| Formula | Space group | Theory | Result |
|---|---|---|---|
| PuRuAsH2 | Cmcm | r2SCAN | absolute value of the spin moment μS at the Pu site (SOC included) 4.19 Bohr magnetons; total spin moment (SOC included) 5.11 μB per formula unit |
| Ba2PuS6 | P42/nmc | r2SCAN+rVV10 | absolute value of the spin moment μS at the Pu site (SOC included) 3.86 Bohr magnetons |